First-principles data

Formula, Case, Theory, "Mean lateral stress (at the highest normal stress, tension positive) [GPa]", Shear stress on the boundary plane (at the highest normal stress) [GPa]
interstitial B at the Σ7 (321)[-111] symmetric tilt grain boundary in bcc W, "60-site bicrystal (narrowest width 5.5 Å, GBs 13 Å apart) with one B per 0.38 nm² of GB, stretched normal to the GB plane at 0 K with the lateral cell vectors frozen", r²SCAN, 22.9, 0.0
Ga solute occupying a host-atom site in the Σ5 (310)/[001] symmetric tilt GB of fcc Ag, "40-site bicrystal (narrowest width 4.1 Å, GBs 13 Å apart) with one Ga per 0.27 nm² of GB, stretched normal to the GB plane at 0 K with the lateral cell vectors frozen", r²SCAN, 7.6, 0.1